We ran DFT-PBEsol on orthorhombic ZrBa6Se5S3 (Fmm2) and found that its CBM effective mass is 0.57 m_e.
When Y2VPO8 (I-4m2) is calculated with DFT (r2SCAN), the CBM effective mass is 1.85 m_e.
When InAl3AsBi3 (Amm2) is calculated with MGGAC, the CBM effective mass is 0.07 m_e.
When rhombohedral TiMgO3 (R32) is calculated with DFT-PBEsol, the CBM effective mass is 1.80 m_e.
When BaLaScHfO6 (R3) is calculated with OFR2, the CBM effective mass is 0.68 m_e.
We ran DFT-PBEsol on orthorhombic BiLi6Sb (Pmmn) ((2,2) superlattice) (remark: doubtful) and found that its CBM effective mass is 0.36 m_e.
We ran DFT (r2SCAN) on Li2AlInSe4 (I-4) and found that its CBM effective mass is 0.30 m_e.
We ran TASK on monoclinic Hf2H4Se3S (Cm) and found that its CBM effective mass is 0.60 m_e.
We ran DFT (LDA) on KMg2Cd2Sb3 (R-3m) (remark: doubtful: the gap is so narrow that the bands may be inverted) and found that its CBM effective mass is 0.10 m_e.
We ran DFT-PBEsol on trigonal PbCsO6I (P312) and found that its CBM effective mass is 0.52 m_e.
When orthorhombic PbZr3O8 (C222) is calculated with hybrid DFT (HSE06), the CBM effective mass is 1.91 m_e.
We ran hybrid DFT (HSE06) on tetragonal MgAgRbCl4 (I4mm) and found that its CBM effective mass is 0.53 m_e.
We ran r2SCAN+SOC on monoclinic Cu2RbCs3P2 (Pm) and found that its CBM effective mass is 0.41 m_e.
We ran DFT (r2SCAN) on Al5As3Se3 (Pmm2) (remark: doubtful) and found that its CBM effective mass is 0.34 m_e.
When trigonal Bi2Be2LiNa (P-3m1) is calculated with optB86b-vdW, the CBM effective mass is 0.26 m_e.
We ran r2SCAN+D3(BJ)-ATM on trigonal MgSrO2 (P3121) and found that its CBM effective mass is 0.41 m_e.
We ran DFT-PBEsol on CuAl3P2S2 (P-4m2) (remark: doubtful) and found that its CBM effective mass is 0.40 m_e.
We ran DFT-PBEsol on half-Heusler BiCoHf (F-43m) and found that its CBM effective mass is 1.44 m_e.
When orthorhombic AgYPbS2Se (Cmcm) is calculated with DFT (r2SCAN), the CBM effective mass is 0.46 m_e.
When trigonal SnCd5S4Te2 (P3m1) is calculated with DFT (r2SCAN), the CBM effective mass is 0.21 m_e.
We ran DFT (r2SCAN) on In6AlP7 (R3m) and found that its CBM effective mass is 0.10 m_e.
We ran DFT-PBEsol on monoclinic SbGa3Se4Te2 (Cm) and found that its CBM effective mass is 0.46 m_e.
We ran DFT-PBEsol on LaGaSe2 (P21) and found that its CBM effective mass is 0.33 m_e.
When rhombohedral PtBaH2 (R-3m) is calculated with DFT (r2SCAN), the CBM effective mass is 0.40 m_e.